DFT results

formula, space group, case, functional, remark, EA [eV]
AlBN2, "P3m1, #156", "(11-20) face, 7.1 Å slab", DFT (r2SCAN), -, 2.18
ordered Sn0.5Ge0.5Se0.5Te0.5, "Pm, #6", "sheet, 1-layer-thick film", DFT (LDA), doubtful, 4.20
CsRbFCl, "P4mm, #99", "(110) face, 12.6 Å slab", BLYP, -, 1.01
ordered Hf0.5Ti0.5O2, -, "(100) film, ~8 Å thick, outermost O replaced by S", DFT (PBEsol), -, 4.47